Task: estimate the DFT (r2SCAN) result for a Co5Cr(100) slab [C2/m, #12] (film 3.7 angstroms in thickness).
Answer: mean density of states in a window of roughly ±0.2 eV centred on EF 1.074 states/eV per atom, spin polarisation near the Fermi level -44.66 % and largest atomic spin magnetic moment 1.976 μ_B

Q: What does DFT (PBEsol) give for a neutral copper-on-aluminum antisite (next to 9 Al and 3 Cu) in Al2CuTi [P1, #1] (36-atom simulation cell)?
A: The mean density of states in a window of roughly ±0.4 eV centred on EF is 0.666 states/eV per atom.

Task: estimate the TM result for a substitutional molybdenum impurity at the iron site in Fe2Nb [Fd-3m, #227] (site fraction 1/16).
Answer: mean density of states in a window of roughly ±0.4 eV centred on EF 1.165 states/eV per atom, spin polarisation near the Fermi level -3.72 %, net magnetic moment of the simulation cell (spin only) 17.84 μ_B and largest atomic spin magnetic moment 1.493 μ_B

Task: estimate the DFT (r2SCAN) result for Sn2BaTe3 [C2/c, #15].
Answer: E_form -0.83 eV atom⁻¹